PBE gives Mn2PI (P-6m2) (remark: not the ground state) a formation energy of -0.05 eV/atom.
PBE gives CdInAlO4 (R3m, No. 160) (keeping the MgInAlO4 lattice) a computed band gap of 1.52 eV.